| Crystal | Space group | Functional | Remark | Mixing energy relative to Bi2OS2 and Y2OS2 in the Ibam structure [meV per atom] |
|---|---|---|---|---|
| YBiOS2 | Ima2, No. 46 | LDA | doubtful: it includes the strain energy of another functional's geometry | -0.366 |